Simulation summary

## freestanding (111)-oriented monoclinic Hf0.5Zr0.5O2 (P21/c) thin film with a thickness of 5 cation layers, Hf/Zr alternating plane by plane, 1×2 in-plane cell, unpassivated
r2SCAN+rVV10 results
remark: not checked against measurements
γ_surf (mean of both faces): 1.64 J m-2
energy above the bulk monoclinic (P21/c) polymorph: 502.4 meV per cation
magnitude of the vacuum-level offset between the two faces: 0.01 eV

## a free-standing (010) film of 3 cation layers cut from monoclinic (P21/c) HfO2, bare
r2SCAN+rVV10 results
remark: not checked against measurements; it may have no barrier to the lower form; only metastable
γ_surf (mean of both faces): 2.53 J m-2
energy above the bulk monoclinic (P21/c) polymorph: 1386.8 meV per cation
E − E_min (E_min: lowest energy found for this film): 244 meV per cation
magnitude of the vacuum-level offset between the two faces: 0.00 eV

## freestanding (100)-oriented monoclinic ZrO2 (P21/c) thin film with a thickness of 3 cation layers, bare surfaces
r2SCAN+rVV10 results
remark: not checked against measurements
γ_surf (mean of both faces): 2.31 J m-2
energy above the bulk monoclinic (P21/c) polymorph: 1329.9 meV per cation
magnitude of the vacuum-level offset between the two faces: 1.17 eV

## NiAl (nickel monoaluminide) [Pm-3m, #221], (2 -1 1) face, unreconstructed, vicinal to Al-ended (100), lowest-energy edge termination in PBEsol at midway chemical potentials, whose least coordinated atom is Al with 6 neighbours, stoichiometric
LDA on rescaled PBEsol geometries results
remark: not checked against measurements
γ_surf (chemical potentials midway between the pure elements' limits): 2.21 J m-2

## 6-cation-layer rutile (P42/mnm) TiO2(100) slab in vacuum, 2×2 cell, with 3 × (O replaced by 2 F) on each face per 54 Å² cell
one-shot HSE06 on r2SCAN+rVV10 orbitals and geometries results
remark: not checked against measurements
γ_surf (mean of both faces, relative to the crystal and free HF and H2O at 0 K): -0.42 J m-2
ΔE per O → 2 F exchange vs. the bare slab (HF in, H2O out, negative if favorable): -1.319 eV
change in ionization potential relative to the bare film (from the bulk VBM, averaged over both surfaces): 0.78 eV

## freestanding Ga2O3 membrane with (100) faces and 6 cation layers, taken from the β polymorph (C2/m), indexed on a 12.2 × 3.0 × 5.8 Å cell, 2×1 cell, with 1 × (O added as a peroxide) on each face per 35 Å² cell
LDA on r2SCAN+rVV10 geometries results
remark: not checked against measurements
γ_surf (mean of both faces, relative to the crystal and free O2 at 0 K): 1.07 J m-2
energy relative to the bulk β (C2/m) phase and free O2 at 0 K: 196.8 meV per cation
reaction energy per O added to the bare film as a peroxide from O2 (negative if favourable): 0.654 eV
magnitude of the vacuum-level offset between the two faces: 0.00 eV

## CoSi2 [Fm-3m], (111) surface, outer planes as cut: Si/Si/Co/Si at depths of 0.0/1.5/2.3/3.1 Å
r2SCAN+rVV10//rev-vdW-DF2 results
remark: not checked against measurements
γ_surf (at mid-range chemical potentials): 2.40 J m-2

## ScSi [Cmcm], (131) surface, outer planes as cut: Sc/Si/Si/Sc at depths of 0.0/0.3/0.4/0.7 Å, axes: 4.0 × 9.9 × 3.7 Å
rev-vdW-DF2 results
remark: not checked against measurements
γ_surf: 1.66 J m-2

## free-standing (11-20)-cut membrane of corundum-structured Al2O3 (R-3c) comprising 6 cationic layers, indices for (a, b, c) = (4.8, 4.8, 13.0) Å, 1 NH3(ads) per 36 Å² on each side
r2SCAN on r2SCAN+rVV10 geometries results
remark: not checked against measurements
γ_surf (mean of both faces, relative to the crystal and free NH3 at 0 K): 1.41 J m-2
excess energy over the bulk corundum-type α phase (space group R-3c) and isolated NH3 at 0 K: 260.4 meV per cation
integral adsorption energy per NH3, starting from the uncovered film (negative for exothermic uptake): -1.956 eV

## IrSi (iridium monosilicide) [Pnma, #62], (101) surface plane, outer planes as cut: Si/Si/Ir2/Ir at depths of 0.0/0.5/0.7/2.4 Å, axes: 5.6 × 3.3 × 6.3 Å
r2SCAN+rVV10//rev-vdW-DF2 results
remark: not checked against measurements
γ_surf: 2.52 J m-2

## a free-standing (100) film of 8 cation layers cut from α-PbO2-type (Pbcn) GeO2, indexed on a 4.3 × 5.3 × 4.8 Å cell, bare
one-shot HSE06 on r2SCAN+rVV10 orbitals and geometries results
remark: not checked against measurements
γ_surf (mean of both faces): 1.64 J m-2
E − E_bulk(rutile, P42/mnm): 440.6 meV per cation
relative energy of the corresponding bulk phase (bulk rutile, P42/mnm, taken as zero): 115 meV per cation